triclinic AlInCu2SeS3 [P1], Li-on-In substitution by the study of a defect (r2SCAN, against HSE06's band edges) → defect's formation energy in mid-gap, under the growth that favours it 0.79 eV, defect's formation energy in mid-gap on its cheapest site, under the growth that favours it 0.79 eV